| formula | symmetry | functional | result |
|---|---|---|---|
| AgSn3Se4 | Cmmm | r2SCAN+rVV10 | mean Bader basin volume (Ag) 19.9 Å³; mean Bader basin volume (Sn) 22.0 Å³; mean Bader basin volume (Se) 28.0 Å³ |
| Na2AgRhF8 | Cmmm | DFT (r2SCAN) | mean Bader basin volume (Na) 8.1 Å³; mean Bader basin volume (Ag) 17.0 Å³; mean Bader basin volume (Rh) 10.5 Å³; mean Bader basin volume (F) 15.6 Å³ |
| cubic perovskite CsEuCl3 | - | r2SCAN+rVV10 | mean Bader basin volume (Cs) 42.8 Å³; mean Bader basin volume (Eu) 19.4 Å³; mean Bader basin volume (Cl) 36.7 Å³ |
| AuBiSb | C2, No. 5 | r2SCAN+rVV10 | mean Bader basin volume (Au) 26.4 Å³; mean Bader basin volume (Bi) 30.1 Å³; mean Bader basin volume (Sb) 28.4 Å³ |
| Cu2BCl6 | Ibam, No. 72 | r2SCAN+U+rVV10 | mean Bader basin volume (Cu) 13.8 Å³; mean Bader basin volume (B) 2.5 Å³; mean Bader basin volume (Cl) 29.1 Å³ |
| Ce2Fe12Co5 | R-3m, No. 166 | DFT (r2SCAN) | mean Bader basin volume (Ce) 19.0 Å³; mean Bader basin volume (Fe) 13.1 Å³; mean Bader basin volume (Co) 12.7 Å³ |
| PdPtCuSb | F-43m, No. 216 | DFT (r2SCAN) | mean Bader basin volume (Pd) 16.1 Å³; mean Bader basin volume (Pt) 19.2 Å³; mean Bader basin volume (Cu) 11.5 Å³; mean Bader basin volume (Sb) 16.6 Å³ |
| SrZnGa | Imm2, No. 44 | DFT (r2SCAN) | mean Bader basin volume (Sr) 19.7 Å³; mean Bader basin volume (Zn) 23.9 Å³; mean Bader basin volume (Ga) 26.8 Å³ |
| KTlHg2Cl6 | C2/c, No. 15 | r2SCAN+rVV10 | mean Bader basin volume (K) 20.4 Å³; mean Bader basin volume (Tl) 28.8 Å³; mean Bader basin volume (Hg) 23.0 Å³; mean Bader basin volume (Cl) 30.5 Å³ |
| NaBaRh4P4 | Cmmm, No. 65 | DFT (r2SCAN) | mean Bader basin volume (Na) 10.5 Å³; mean Bader basin volume (Ba) 25.9 Å³; mean Bader basin volume (Rh) 17.2 Å³; mean Bader basin volume (P) 21.6 Å³ |
| NaHf2VF11 | C2/m, No. 12 | r2SCAN+U | mean Bader basin volume (Na) 8.4 Å³; mean Bader basin volume (Hf) 9.4 Å³; mean Bader basin volume (V) 10.6 Å³; mean Bader basin volume (F) 15.7 Å³ |
| C13H13N3O3 | P21 | r2SCAN+rVV10 | mean Bader basin volume (C) 9.7 Å³; mean Bader basin volume (H) 5.1 Å³; mean Bader basin volume (O) 17.6 Å³; mean Bader basin volume (N) 13.5 Å³ |
| LiTl(IO3)4 | P-1 | r2SCAN+rVV10 | mean Bader basin volume (Li) 3.2 Å³; mean Bader basin volume (Tl) 15.4 Å³; mean Bader basin volume (I) 16.4 Å³; mean Bader basin volume (O) 15.7 Å³ |
| YRh2In | Fm-3m, No. 225 | DFT (r2SCAN) | mean Bader basin volume (Y) 13.3 Å³; mean Bader basin volume (Rh) 20.6 Å³; mean Bader basin volume (In) 17.3 Å³ |
| Ra2EuWO6 | Fm-3m, No. 225 | DFT (r2SCAN) | mean Bader basin volume (Ra) 26.4 Å³; mean Bader basin volume (Eu) 15.8 Å³; mean Bader basin volume (W) 8.8 Å³; mean Bader basin volume (O) 13.9 Å³ |
| CrAl3 | Pm-3m, No. 221 | DFT (r2SCAN) | mean Bader basin volume (Cr) 15.2 Å³; mean Bader basin volume (Al) 14.6 Å³ |